First-principles data

| Compound | Case | Method | Remark | Shift in adsorption energy vs. the clean surface (positive if weaker) [eV] |
|---|---|---|---|---|
| CHOH adsorbed on Mo(110) precovered with 1.7 PhEt per nm² | 1.75 nm² cell, PhEt: ethylbenzene | RPBE//rev-vdW-DF2 | the same calculation in rev-vdW-DF2 missed its lab check on clean surfaces; an adsorbed state may be short-lived; the search may have missed a lower arrangement of the layer; the clean surface's cell may differ in width | 0.20 |